Ba2NiBiO6 in Fm-3m, Mn substituting for Ni, 1 in 4 / OFR2 (remark: doubtful: it includes the strain energy of another functional's geometry) / energy of substitution: -3.5 eV
Y2RhPd in No. 123, platinum incorporated on the palladium sublattice, substitution level 1/8 / r2SCAN+rVV10 / energy of substitution: -0.8 eV
CoIn8 in No. 157, magnesium incorporated on the indium sublattice (next to 9 In), substitution level 1/24 / vdW-DF2 (remark: doubtful: it includes the strain energy of another functional's geometry) / energy of substitution: -0.3 eV
Ca2CuO3 in No. 71, gallium incorporated on the copper sublattice, substitution level 1/5 / PET-OMat-S (machine-learned potential) / energy of substitution: -1.1 eV
Ga2S2Te in I41md, Sb substituting for Te, 1 in 8 / HSE06 hybrid DFT / energy of substitution: 1.3 eV
Bi4Ta2O11 in No. 2, cadmium incorporated on the bismuth sublattice (site 3 of 4), substitution level 1/8 / MS1 (remark: doubtful: it includes the strain energy of another functional's geometry) / energy of substitution: 1.0 eV
TaNb5C6 in No. 155, oxygen incorporated on the carbon sublattice (site 3 of 3), substitution level 1/12 / SevenNet-0 (machine-learned potential) / energy of substitution: -2.4 eV
La4AgGa in No. 124, calcium incorporated on the lanthanum sublattice, substitution level 1/16 / r2SCAN meta-GGA / energy of substitution: 0.1 eV
rhombohedral Bi in No. 166, substitutional lead dopant, substitution level 1/32 / r2SCAN meta-GGA (remark: doubtful) / energy of substitution: 0.2 eV
MgZn2WO6 in R3, Al substituting for Zn (3-fold site), 1 in 8 / r2SCAN meta-GGA / energy of substitution: -2.6 eV
LaAuS2 in No. 7, tellurium incorporated on the sulfur sublattice (next to 2 Au), substitution level 1/16 / optB88-vdW (remark: doubtful: it includes the strain energy of another functional's geometry) / energy of substitution: 1.1 eV
Cu2NiAsS4 in No. 121, cobalt incorporated on the copper sublattice, substitution level 1/8 / HSE06 hybrid DFT (remark: doubtful: it includes the strain energy of another functional's geometry) / energy of substitution: 1.0 eV
LiLuS2 in No. 166, arsenic incorporated on the sulfur sublattice, substitution level 1/14 / HSE06 hybrid DFT (remark: doubtful: it includes the strain energy of another functional's geometry) / energy of substitution: 3.4 eV
Mo2GaC MAX phase, silicon incorporated on the carbon sublattice, substitution level 1/8 / MACE-MPA-0 (machine-learned potential) / energy of substitution: 1.9 eV
Ba2Ag2AsSb in P-6m2, Ge substituting for As, 1 in 4 / r2SCAN+SOC / energy of substitution: 1.4 eV
orthorhombic FeSi2, iridium incorporated on the silicon sublattice (site 2 of 2), substitution level 1/16 / r2SCAN meta-GGA (remark: doubtful) / energy of substitution: 2.1 eV
Nb2WReSe8 in Pmm2, In substituting for Re, 1 in 4 / r2SCAN meta-GGA (remark: doubtful: it includes the strain energy of another functional's geometry) / energy of substitution: -0.3 eV
skutterudite RhAs3, ruthenium incorporated on the rhodium sublattice, substitution level 1/8 / HSE06 hybrid DFT (remark: doubtful: it includes the strain energy of another functional's geometry) / energy of substitution: 0.8 eV
PtBiSe in No. 198, tungsten incorporated on the bismuth sublattice, substitution level 1/8 / vdW-DF-cx (remark: doubtful: it includes the strain energy of another functional's geometry) / energy of substitution: 2.9 eV
NbO in No. 221, rhodium incorporated on the niobium sublattice, substitution level 1/12 / DFT (PBEsol) / energy of substitution: 2.9 eV
SnPt3Se8 in No. 12, gallium incorporated on the platinum sublattice (site 1 of 2), substitution level 1/6 / OFR2 (remark: doubtful: it includes the strain energy of another functional's geometry) / energy of substitution: 0.2 eV
Sc3AlO in Pm-3m, Zn substituting for Al, 1 in 8 / r2SCAN meta-GGA / energy of substitution: 0.2 eV
TiPdNi4 in No. 216, gold incorporated on the palladium sublattice, substitution level 1/4 / vdW-DF3-opt1 / energy of substitution: 0.0 eV
A15 Mo3Pt in No. 223, gold incorporated on the platinum sublattice, substitution level 1/8 / SCAN+rVV10 (remark: doubtful: it includes the strain energy of another functional's geometry) / energy of substitution: 1.1 eV
ICl in No. 8, bromine incorporated on the chlorine sublattice (2-fold site), substitution level 1/16 / SevenNet-l3i5+D3(BJ) (machine-learned potential) (remark: doubtful: it relaxed to a cell whose proportions differ from the given one's by over 8%) / energy of substitution: 0.1 eV
BiBr in No. 2, lead incorporated on the bismuth sublattice (site 1 of 4), substitution level 1/16 / rVV10 / energy of substitution: -0.1 eV
Ti2PtNiGe2 in No. 115, silicon incorporated on the germanium sublattice, substitution level 1/8 / DFT (PBEsol) / energy of substitution: -0.3 eV
L12 PtNi3, rhodium incorporated on the nickel sublattice, substitution level 1/24 / DFT (PBEsol) / energy of substitution: 0.2 eV
Ru2CoNi2Al5 in P4/mmm, Ir substituting for Ru, 1 in 8 / PET-OMat-S (machine-learned potential) / energy of substitution: -0.9 eV
AgBiF4 in I41md, Sn substituting for Bi, 1 in 4 / r2SCAN+rVV10 / energy of substitution: 0.4 eV
LaScGa2 in No. 123, strontium incorporated on the lanthanum sublattice, substitution level 1/8 / HSE06 hybrid DFT (remark: doubtful: it includes the strain energy of another functional's geometry) / energy of substitution: 0.8 eV
AuCu2AlS4 in I-42m, Cd substituting for Al, 1 in 4 / PET-OMAD-S (machine-learned potential) / energy of substitution: 1.9 eV